Simulation summary

With MACE-MPA-0 (machine-learned potential), we obtain for MoNiB2(010) surface (space group P2_1/m) (6.0 Å thick film) a surface energy σ of 3.06 J/m^2.
With r2SCAN meta-GGA, we obtain for a (001) film of RuInO4 (about 8 Å thick (on the ordered crystal's own axes), with Se for the outermost O) a density of states N(E) averaged over approximately E_F ± 0.2 eV of 0.406 states/eV per atom.
With DFT (PBEsol), we obtain for a neutral vacant Ni site (site 1 of 2) in PtNi2Ga (space group I-4m2) (32-atom simulation cell, with respect to the elemental phases) a formation energy of 1.03 eV.
With WC, we obtain for Pt (space group I4/mmm) a density of states N(E) averaged over approximately E_F ± 0.2 eV of 1.128 states/eV per atom and a mean Fermi speed of 6.553 10⁵ m/s.
Calculations on CaLa2RuO6 (space group P2_1/c) with r²SCANh yield a calculated energy separation between the highest filled and lowest empty states of 1.545 eV and a maximum local spin moment of 1.353 μB.
With DFT (PBEsol), we obtain for MoRuIr6Co4 (space group P-1) a density of states N(E) averaged over approximately E_F ± 0.4 eV of 1.148 states/eV per atom, a spin polarisation near the Fermi level of -9.38 %, a G_H of 186.2 GPa, a Young's modulus (Voigt–Reuss–Hill average) of 466.4 GPa, a Γ-point frequency of the computational cell's topmost phonon branch of 256.9 1/cm and a maximum local spin moment of 0.877 μB.
Calculations on MgHf2In3(110) surface (space group P4/mmm) (4.4 Å thick film) with vdW-DF3-opt1 (remark: doubtful: it includes the strain energy of another functional's geometry) yield a surface energy σ of 1.23 J/m^2.
With optB88-vdW, we obtain for Sr2ZnPAs(100) surface (space group Cmc2_1) (8.4 Å thick film) (remark: doubtful: it includes the strain energy of another functional's geometry) a surface energy σ of 0.99 J/m^2.
With rVV10, we obtain for a P atom occupying an O lattice site in Sr2CoO2Br2 (space group I4/mmm) (1 of 10 replaced) (remark: doubtful: two programs disagree under rVV10) a density of states N(E) averaged over approximately E_F ± 0.4 eV of 0.322 states/eV per atom.
With r2SCAN meta-GGA, we obtain for a Se atom occupying an O lattice site (site 1 of 4) in CaGa4O7 (space group C2/c) (1 of 14 replaced) a calculated widest band gap in the vicinity of the Fermi level of 1.843 eV and a calculated energy separation between the highest filled and lowest empty states of 1.843 eV.
Calculations on a two-dimensional crystal of InGa2TeSe2 (space group Cm) (1 ML) with r²SCAN+D3(BJ)-ATM (remark: doubtful) yield an E_vac − E_VBM of 5.46 eV.
With PET-MAD-S 1.6 (machine-learned potential), we obtain for a Cu atom occupying a Si lattice site in SrRhGeSi2 (space group I4mm) (1 of 10 replaced) an energy of substitution of 0.85 eV.
Calculations on Mn5CoNi4 (space group P4/m) with r2SCAN meta-GGA yield an a-axis lattice constant of 6.505 angstrom, a lattice parameter c of 2.915 angstrom, a density of 7.653 g/cm^3, an average nearest-neighbor distance ⟨d_NN⟩ of 2.508 angstrom and an average distance from Co to its 8 nearest neighbors of 2.498 angstrom.
Calculations on MgYCu (space group P-62m) with OFR2 yield a density of states N(E) averaged over approximately E_F ± 0.4 eV of 0.838 states/eV per atom.
With HSE06+D3, we obtain for a two-dimensional crystal of ZrPtSe4 (space group C2/m) (2 ML) a cleavage energy E_cl of 0.26 J/m^2.
Calculations on a (001)-oriented slab of Rh2B (about 8 Å thick, with palladium in place of the outermost rhodium) with optB88-vdW yield a density of states N(E) averaged over approximately E_F ± 0.2 eV of 0.703 states/eV per atom.
Calculations on a Ca atom occupying a Sc lattice site in wolframite-type ScNbO4 (1 of 4 replaced) with HSE06 hybrid DFT yield an energy of substitution of 4.73 eV.
With r2SCAN meta-GGA, we obtain for MgIn2Y3Zn3 (space group Amm2) a density of states N(E) averaged over approximately E_F ± 0.4 eV of 0.466 states/eV per atom and a mixing energy relative to MgYZn and InYZn in the P-62m structure of -31.29 meV atom⁻¹.
With DFT (PBEsol), we obtain for LaZrCu(001) surface (space group Cmcm) (4.9 Å thick film) a WF of 3.16 eV.
With PET-OMat-S (machine-learned potential), we obtain for Cs2GeBr5I (space group I4mm) an incompressibility of 8 GPa.
Calculations on Mg3SSe2(010) surface (space group Immm) (10.7 Å thick film) with r2SCAN meta-GGA yield an electron affinity (EA) of 2.71 eV.
Calculations on the (100) surface of K2CuNbSe4 (space group Fddd) (5.7 Å film) with r2SCAN meta-GGA yield an E_vac − E_VBM of 4.10 eV.
With HSE06 hybrid DFT, we obtain for the (100) surface of Nb7Ru (space group I4/mmm) (9.1 Å film) a density of states N(E) averaged over approximately E_F ± 0.2 eV of 0.743 states/eV per atom.
Calculations on IrRhPd(10-10) surface (space group P-3m1) (4.7 Å thick film) with r2SCAN meta-GGA yield a WF of 5.16 eV.